Pt₂Ni₃Cu₅ (P-6m2, hexagonal), Au-on-Ni substitution (site 2 of 2), Au doping level: 16.7% | r2SCAN (remark: doubtful) | spin polarisation near the Fermi level: -31.97 % | net spin moment of the cell: 1.346 μB
Zr2RuZn3 (R-3m), neutral Zr-on-Ru antisite, 24-atom cell, from the pure elements | LDA (remark: doubtful: it includes the strain energy of another functional's geometry) | formation energy: 0.42 eV
Y6Ga2Se9S3 (P1) | HSE06 | theoretical band gap: 2.42 eV
Hf₂IrNi₃Si₄ (P-4m2, tetragonal), Co-on-Ni substitution (8-fold site), on 1 of 12 sublattice sites | PET-OMat-S (machine-learned potential) | substitution energy: -0.10 eV
(101) Sr₄SnP surface (P4/mmm, tetragonal), 8.7 Å thin film | HSE06 | theoretical band gap: 0.00 eV
NaNpCO₅ (Pmn2₁, orthorhombic) | PBEsol | largest spin moment on one atom: 1.514 μB
(100) Y₃InS surface (Cmcm, orthorhombic), 5.8 Å thin film | r2SCAN | mean distance to the nearest neighbour: 2.751 Å | distance between the film's outermost nuclei: 4.196 Å | shortest distance between two atoms: 2.616 Å
SrPdRuGe2 (I-4m2) | HSE06 | density of states within about 0.4 eV of the Fermi level: 0.264 states/eV per atom
(100) IrBiS surface (Pca2₁, orthorhombic), 12.3 Å thin film | HISS+SOC | ionization potential: 5.00 eV
Sc4InAl (P-6m2) | SOGGA (remark: doubtful: it includes the strain energy of another functional's geometry) | formation energy: -0.38 eV per atom
wurtz-stannite Ag₂ZnSiS₄ | LDA | theoretical widest gap near the Fermi level: 1.138 eV | theoretical gap between filled and empty levels: 1.138 eV [expt.: Ag2ZnSiS4 (Pc): optical gap 3.28 eV]
Sc₃Cu₂Al₇ (C2/m, monoclinic), neutral Al vacancy (6-fold site), 36-atom cell, μ_i = μ_i(pure element) | r²SCAN-L (remark: doubtful: it includes the strain energy of another functional's geometry) | formation energy: 1.69 eV
orthorhombic SiS₂, Pb-on-Si substitution, Pb doping level: 10% | r²SCAN+D3(BJ) | theoretical gap between filled and empty levels: 1.457 eV
SrYAgSSe2 (Cmcm) | HSE03 | theoretical smallest direct gap: 2.475 eV
(010) Ca₂AgGaN surface (P2₁/m, monoclinic), 5.4 Å thin film | BEEF-vdW | work function: 3.17 eV
(0001) Ir₂Rh surface (P-3m1, trigonal), 19.8 Å thin film | TM | work function: 5.52 eV